Relaxed structures from a DFT study of the aqueous cleavage of the Si-O bond of Si(OH)F2-OSiH3 (a cluster model of SiO2) by H3PO4; 4 further explicit waters

They can include metastable forms and fragments. Learned potentials proposed many of the starting structures.

The reactants' complex (2 F, 15 H, 10 O, 1 P and 2 Si atoms, singlet), relaxed in B3LYP-D4 in a continuum of water:
30
pbc="F F F"
O 0.24 -2.396 0.287
Si -1.042 -2.377 -0.658
F -0.668 -2.026 -2.179
F -1.614 -3.864 -0.73
O -2.204 -1.372 -0.185
Si -3.258 -0.186 -0.721
O -0.589 1.177 2.425
P 0.427 1.108 1.246
O 1.319 2.363 1.514
O -0.414 1.338 -0.058
O 1.218 -0.168 1.175
O -2.067 -0.912 2.726
O 0.722 0.66 -2.269
O 3.305 2.599 -0.11
O 3.008 -0.001 -0.922
H 0.622 -1.535 0.651
H -4.536 -0.847 -1.068
H -3.455 0.76 0.393
H -2.686 0.475 -1.911
H 3.67 -0.696 -1.053
H 2.103 2.493 0.866
H 0.029 1.066 -0.942
H -2.183 -1.26 1.822
H -1.17 0.346 2.557
H 1.601 0.338 -1.956
H 0.281 -0.121 -2.64
H 3.105 3.197 -0.848
H 3.341 1.695 -0.507
H -1.599 -1.613 3.208
H 2.495 -0.241 -0.115

The products' complex (2 F, 15 H, 10 O, 1 P and 2 Si atoms, singlet), relaxed in B3LYP-D4 in a continuum of water:
30
pbc="F F F"
O 0.091 2.533 -0.018
Si 0.4 2.038 1.464
F -0.732 2.606 2.435
F 1.751 2.672 2.026
O 1.981 -0.898 -0.972
Si 3.382 -0.39 -0.237
O -1.775 -0.551 1.862
P -0.331 -0.915 1.757
O 0.126 -1.82 0.65
O 0.209 -1.573 3.107
O 0.545 0.439 1.648
O 0.401 0.951 -2.091
O -1.982 -0.111 -2.084
O -3.119 0.81 -0.008
O -1.472 -2.508 -1.394
H 0.239 1.962 -0.831
H 3.609 -1.158 1.01
H 3.304 1.058 0.081
H 4.492 -0.611 -1.192
H -2.636 0.343 0.726
H 1.044 0.253 -1.788
H -0.096 -1.135 3.921
H 1.277 -1.28 -0.37
H 0.757 1.328 -2.911
H -1.067 0.317 -2.152
H -1.819 -1.104 -1.84
H -2.953 1.757 0.126
H -2.453 0.313 -1.261
H -2.254 -2.989 -1.081
H -0.919 -2.336 -0.586

The products' complex (2 F, 15 H, 10 O, 1 P and 2 Si atoms, singlet), relaxed in B3LYP-D4 in a continuum of water:
30
pbc="F F F"
O 2.045 -0.1 0.103
Si 1.155 -1.307 -0.422
F 1.547 -1.734 -1.902
F 1.461 -2.626 0.435
O 0.436 1.164 -2.523
Si 1.853 1.937 -2.857
O -1.238 -1.241 1.998
P -1.75 -1.117 0.534
O -2.619 0.044 0.237
O -2.436 -2.473 0.202
O -0.446 -1.055 -0.384
O -1.242 2.194 -0.674
O -0.936 -4.55 0.512
O 0.858 2.037 1.001
O -0.236 0.776 3.137
H 1.63 0.759 0.435
H 2.81 0.91 -3.332
H 1.674 2.953 -3.929
H 2.4 2.622 -1.659
H -0.913 1.335 3.55
H -1.842 1.473 -0.355
H -1.866 -3.311 0.341
H -0.207 1.583 -1.896
H -1.796 2.972 -0.839
H -0.022 -4.236 0.615
H -1.129 -5.032 1.334
H 0.096 2.236 0.395
H 1.389 2.846 1.056
H -0.849 -0.392 2.46
H 0.175 1.333 2.427

An intermediate (2 F, 15 H, 10 O, 1 P and 2 Si atoms, singlet), relaxed in B3LYP-D4 in a continuum of water:
30
pbc="F F F"
O -0.468 2.049 1.881
Si 0 1.684 0.322
F 0.016 3.329 -0.117
F 1.609 1.607 -0.02
O -1.075 1.288 -0.858
Si -1.859 2.025 -2.105
O 0.128 -0.044 0.822
P -0.669 -1.34 0.737
O 0.12 -2.435 1.508
O -0.953 -1.789 -0.713
O -2.063 -1.238 1.4
O 2.874 -0.683 -0.946
O 0.76 -1.374 -2.497
O -2.11 0.423 3.308
O 2.551 -2.729 0.833
H -1.532 1.107 2.882
H -2.656 0.981 -2.79
H -0.892 2.611 -3.063
H -2.767 3.087 -1.607
H 1.589 -1.1 -2.026
H 1.109 -2.576 1.227
H -0.234 -1.601 -1.455
H -0.61 2.995 2.035
H 2.74 -2.01 0.178
H 0.507 -0.613 -3.043
H 2.692 -3.561 0.354
H 2.558 0.156 -0.556
H -2.135 -0.597 2.217
H -2.978 0.843 3.413
H 3.749 -0.493 -1.319

An intermediate (2 F, 15 H, 10 O, 1 P and 2 Si atoms, singlet), relaxed in B3LYP-D4 in a continuum of water:
30
pbc="F F F"
O -0.617 -1.699 -1.269
Si -0.108 -1.615 0.294
F 1.452 -2.157 -0.074
F -0.313 -2.814 1.365
O -1.855 -1.094 0.654
Si -3.101 -0.804 -0.468
O -0.677 1.472 2.503
P 0.212 1.281 1.329
O 1.616 1.899 1.615
O -0.401 1.922 0.042
O 0.499 -0.227 0.982
O -2.252 -0.595 3.051
O 0.589 1.312 -2.236
O 3.477 1.767 -0.129
O 2.725 -0.326 -1.702
H 0.034 -1.955 -1.938
H -3.471 -2.058 -1.149
H -4.217 -0.333 0.383
H -2.699 0.249 -1.417
H 3.292 -0.7 -2.394
H 2.339 1.841 0.885
H 0.021 1.679 -0.865
H -2.091 -0.934 1.684
H -3.17 -0.348 3.246
H 1.35 0.692 -2.122
H -0.083 0.802 -2.716
H 3.475 2.556 -0.693
H 3.283 1.01 -0.736
H -1.732 0.254 3.032
H 2.423 -1.08 -1.157
